compound  space group  case  functional  valence band maximum below the vacuum level [eV]  expt.
SiO2 (silica)  Cc, #9  (010)-oriented surface, 8.8 Å film  PBE  6.62  SiO2 (amorphous): ionisation energy = 9.4 eV